Crystal & Symmetry & Case & Method & Remark & Smallest-magnitude principal value of the ⁹¹Zr hyperfine tensor [MHz] & ⁹¹Zr hyperfine interaction tensor eigenvalue of second-largest magnitude [MHz] & ⁹¹Zr principal hyperfine coupling constant of largest magnitude [MHz] \\
\hline
monoclinic ZrO2 & P21/c & Ga on Zr's site next to N on O's site, charge +3, spin 1/2, on the O site with 3 Zr at a mean 2.09 Å, about C1 symmetry, nucleus: Zr with 7 O at 2.03 to 2.43 Å, 3.44 Å from the atom with the most spin & HSE06 hybrid DFT & the isotropic part is numerically unsure by about 3 MHz; the isotropic part lacks core polarization & -2.87 & -3.00 & -6.28 \\